We ran r2SCAN meta-GGA on BiAl(BO3)2 (space group R-3c) and found that its density is 5.75 g/cm³, its energy above competing phases is 10 meV/atom and its cohesive energy is 5.98 eV/atom.